An O atom (bonded to 1 In and 3 Zn; 3.56 Å from the defect) at interstitial H (charge -1; as a hydroxyl; nearest metals Ga at 2.4 Å, Zn at 2.5 Å, Ga at 2.5 Å, Zn at 2.7 Å and Zn at 2.8 Å) in a-InGaZnO₄ (cooling rate 3 K/ps) was studied in HSE06 on r2SCAN geometries (remark: such values missed their lab check; a learned potential made the glass; it may ionize in a larger cell; metals trap two of the electrons, and in HSE06 such forms are almost never as stable as charge +1; includes a lasting rearrangement of the glass), where its C_Q(¹⁷O) equals 2.72 MHz.